triclinic C$_6$H$_{13}$Cl$_2$NO$_2$PtS [P$\bar{1}$]; DFT-r2SCAN; r2SCAN band gap without spin-orbit coupling: 3.48 eV
C7H12Cl3NO4 [P-1]; DFT-r2SCAN; r2SCAN band gap without spin-orbit coupling: 4.62 eV
orthorhombic ordered InI$_{0.75}$Cl$_{0.25}$ [Cmmm]; DFT-r2SCAN; r2SCAN band gap without spin-orbit coupling: 0.99 eV
triclinic C$_9$H$_{12}$ClN$_3$O$_4$ [P$\bar{1}$]; DFT-r2SCAN; r2SCAN band gap without spin-orbit coupling: 2.44 eV
monoclinic LiCuHfSe$_3$ (lithium copper hafnium selenide) [P2$_1$/m]; DFT-r2SCAN; r2SCAN band gap without spin-orbit coupling: 0.47 eV
rhombohedral Rb$_3$K$_3$CdBr$_8$ (rubidium potassium cadmium bromide) [R$\bar{3}$m]; DFT-r2SCAN; r2SCAN band gap without spin-orbit coupling: 4.05 eV
tetragonal CaSn$_2$S$_3$ (calcium tin sulfide) [I4/mmm]; DFT-r2SCAN; r2SCAN band gap without spin-orbit coupling: 0.38 eV
monoclinic Ba$_2$SrUO$_6$ (barium strontium uranium oxide) [P2$_1$/c]; DFT-r2SCAN; r2SCAN band gap without spin-orbit coupling: 2.51 eV
PtSiS [P213]; DFT-r2SCAN; r2SCAN band gap without spin-orbit coupling: 1.58 eV
C11H11FN2OS [P-1]; DFT-r2SCAN; r2SCAN band gap without spin-orbit coupling: 3.24 eV
rhombohedral AgSbS$_3$ [R$\bar{3}$]; DFT-r2SCAN; r2SCAN band gap without spin-orbit coupling: 0.52 eV
cubic Cs$_2$LiBiBr$_6$ (cesium lithium bismuth bromide) [Fm$\bar{3}$m]; DFT-r2SCAN; r2SCAN band gap without spin-orbit coupling: 3.33 eV
HgBeO2 [I-42d]; DFT-r2SCAN; r2SCAN band gap without spin-orbit coupling: 0.49 eV
C12H16O2 [P21/c]; DFT-r2SCAN; r2SCAN band gap without spin-orbit coupling: 3.77 eV
triclinic C$_9$H$_{14}$N$_2$O$_2$S$_2$ [P$\bar{1}$]; DFT-r2SCAN; r2SCAN band gap without spin-orbit coupling: 2.70 eV
C30H36Br2N2O4 [P-1]; DFT-r2SCAN; r2SCAN band gap without spin-orbit coupling: 1.97 eV